Simulation summary

- hexagonal FeInO3 (P63/mmc), transition: either: HSE06 fit to orders HSE06 Weiss constant from a fit to ordered spin states -1010 K
- perovskite LaVO₃ (Pnma, #62): r²SCAN+U ΔE_f -3.27 eV atom⁻¹
- SrTiNb₂N₅ (P2₁/m, #11): r²SCAN atomic volume 13.2 Å^3/atom
- C₅H₅N₃S₃ (C2/c, #15): G₀W₀@r²SCAN, before the exciton one-shot GW bandgap before subtracting the exciton binding energy 4.25 eV
- Co₃RhSi₂ (Pmn2₁, #31): r²SCAN (remark: the magnetic order is undecided) magnetization M 0.21 μB/atom
- MnThN₃(211) slab (Pm3̄m, #221): GGA-PBEsol electron work function 5.02 eV
- Nb₅Fe₃ (R3̄m, #166): r²SCAN theoretical density 8.35 g/cm3, cohesive energy E_c 5.61 eV atom⁻¹, D(E_F) 0.922 per eV per atom
- Cu₂Sn₂O₅ (P4/mmm, #123): r²SCAN+rVV10 calculated electronic band gap 0.00 eV
- Cd₃IrO₆ (R3, #146): r²SCAN theoretical density 8.16 g/cm3, cohesive energy E_c 3.78 eV atom⁻¹
- MoSiO5 (P21/c): r²SCAN+rVV10 theoretical density 3.70 g/cm3, energy relative to competing phases 24 meV/atom, cohesive energy E_c 6.06 eV atom⁻¹
- La₅Ir₃ (R3̄m, #166): r²SCAN (remark: the magnetic order is undecided) maximum local moment m_max 0.03 Bohr magnetons, saturation magnetic polarisation J_s 0.03 T, spin polarization ratio at the Fermi energy (absolute value) 10 %
- CuFeSc2O5 (P-6m2): r²SCANh calculated electronic band gap 1.56 eV